{"formula": "AsO3Ti", "sg": "C2", "xc": "r2SCAN+U+rVV10", "E_f [eV per atom]": -2.36}
{"formula": "S6Sb3V", "sg": "P21/m", "xc": "r2SCAN+rVV10", "E_f [eV per atom]": -0.53}
{"formula": "NaO4Pb2", "sg": "R-3m", "xc": "r²SCAN", "E_f [eV per atom]": -1.19}
{"formula": "ClO4PSn", "sg": "C2/c", "xc": "r²SCAN", "E_f [eV per atom]": -1.96}
{"formula": "Fe3Co3N2", "sg": "P321", "xc": "r²SCAN", "E_f [eV per atom]": 0.07}
{"formula": "Cu2Mn3Te4", "sg": "Pbcn", "xc": "r²SCAN", "E_f [eV per atom]": -0.34}
{"formula": "Ca2O5Y2", "sg": "Pbam", "xc": "r²SCAN", "E_f [eV per atom]": -3.53}
{"formula": "BiO3Ra", "sg": "I4/m", "xc": "r²SCAN", "E_f [eV per atom]": -1.94}
{"formula": "V2MoO5", "sg": "P21/c", "xc": "r2SCAN+U", "E_f [eV per atom]": -2.33}
{"formula": "CaGa2O5Pt", "sg": "Pnma", "xc": "r²SCAN", "E_f [eV per atom]": -1.79}
{"formula": "Ag2O4RuZn", "sg": "Pmma", "xc": "r²SCAN", "E_f [eV per atom]": -0.91}
{"formula": "O4PdTi", "sg": "Cmmm", "xc": "HSE06", "E_f [eV per atom]": -1.70}
{"formula": "MnAs", "sg": "P63/mmc", "xc": "r²SCAN", "E_f [eV per atom]": -0.31, "experiment": "MnAs (hexagonal, P63/mmc): formation enthalpy = -57 kJ/mol (298 K)"}
{"formula": "chalcopyrite In0.5Al0.5As", "xc": "r2SCAN+rVV10", "E_f [eV per atom]": -0.48}
{"formula": "Y6Fe3Ni", "sg": "Amm2", "xc": "r²SCAN", "E_f [eV per atom]": 0.06}
{"formula": "Ni2S5Y2", "sg": "Cmc21", "xc": "r2SCAN+rVV10", "E_f [eV per atom]": -1.50}